DFT results

- HfTi2N3 (space group I4/mmm), substitutional zirconium on the hafnium site, 1 out of 5: DFT-PBE near-Fermi-level density of states (DOS, window half-width ≈ 0.4 eV) 0.381 states/eV per atom